Computed values

baddeleyite-type hafnium oxide, K interstitial defect
functional: HSE06
remark: the carriers may be the host's own; a lower state may be missing; the host's gap may be too narrow; this method missed its lab check
transition level above valence band (+1/0): 5.24 eV
transition level below conduction band (+1/0): 0.44 eV